First-principles data

Ga vacancy near the Al₂SiO₅/GaN(0001) interface, interface 1: Ga-polar GaN(0001) against Al₂SiO₅, site 6.1 Å into GaN with 4 N neighbours by DFT-HSE06 (remark: one site in one model; the defect moves or rebonds away from this site; not converged with the cell's size; a broken-symmetry spin state; this method missed its lab check) => effective electron correlation energy, U_eff, of the defect in charge state +2 0.69 eV
aqueous cleavage of the Si-P bond of SiH2(OH)-PH2 (a cluster model of phosphorus-doped silicon) by water (helped by H3PO4), plus 3 explicit H2O, etchant conc. 1 M, proceeding associatively by ωB97M-V/SMD//B3LYP-D4 (remark: this method missed its lab check; the change with temperature is unreliable) => overall free-energy barrier ΔG‡ (80 °C, largest climb from the reactants or any earlier minimum) 90.3 kJ mol⁻¹, log10 of the pseudo-first-order Eyring rate constant per bond in s⁻¹ at 80 °C and 1 mol/L etchant -0.5, overall free-energy barrier ΔG‡ (160 °C, largest climb from the reactants or any earlier minimum) 105.6 kJ mol⁻¹, log10 of the pseudo-first-order Eyring rate constant per bond in s⁻¹ at 160 °C and 1 mol/L etchant 0.2